Simulation summary

Within DFT-HSE06, the (001) face of AgRb2PS4 in P-1 (10.1 Å thin film) is found to have a surface formation energy of 0.14 J/m^2.
Within DFT-PBEsol, the (101) face of intermetallic AgIn8 in I4/mmm (8.2 Å thin film) (remark: doubtful: the cells may differ in a second way, such as a distortion that only some of them made, so their differences needn't come from the stated change) is found to have a surface formation energy of 0.46 J/m^2.